- P6̄m2 WN(0001)/P6₃/mmc MoS₂(0001), lattice match 2: r2SCAN+rVV10 with HSE06 band edges (remark: this method failed a lab check: a barrier's change between two metals on one substrate) electron barrier 0.744 eV, hole barrier 0.702 eV
- I4/mmm WSi₂(001)/Fm3̄m NaF(100), lattice match 2: r2SCAN+rVV10 with HSE06 band edges (remark: this method failed a lab check: a barrier's change between two metals on one substrate) electron barrier 2.54 eV, hole barrier 6.29 eV